At the r2SCAN+rVV10 level, FeSb [Pmma] shows a N(EF) with SOC of 0.47 per eV per atom. According to DFT-r2SCAN, Mo2C [Pbcn] has an elastic stiffness C44 of 148 GPa, an elastic stiffness C55 of 172 GPa and an elastic stiffness C66 of 187 GPa. According to DFT-r2SCAN, Pd3Zn [Pm-3m] has an optical dielectric constant (real part, 633 nm) of -8.9 and an imaginary relative permittivity (2nk) at 633 nm of 19. At the DFT-r2SCAN level, CsNdO2 [P63/mmc] shows an electron DOS effective mass of 1.2 m₀, an effective density of states at the conduction band edge at 300 K of 3.4e+19 cm^-3, an energy separation to the next conduction band of 0.49 eV, an effective mass of a hole (m*h) of 3.1 m₀, a hole DOS effective mass of 5.6 m₀ and a 300 K effective density of valence-band states NV of 3.3e+20 cm^-3. At the DFT-r2SCAN level, BaCa19 [P4/mmm] shows a ρλ product along the least favorable axis of 30.7 ×10⁻¹⁶ Ω m². At the r2SCAN+rVV10 level, Ba3TlBr [P21/m] shows a formation energy per atom of -1.0 eV atom⁻¹. According to DFT-r2SCAN, Hf2Co2Ga [P4/mbm] has a magnitude of the Co spin magnetic moment with spin-orbit coupling of 1.22 μ_B. At the DFT-r2SCAN level, Sc4Cu3In [R-3m] shows an intensity reflection coefficient at 450 nm of 42 %, an intensity reflection coefficient at 550 nm of 39 %, an intensity reflection coefficient at 633 nm of 42 % and an intensity reflection coefficient at 650 nm of 43 %.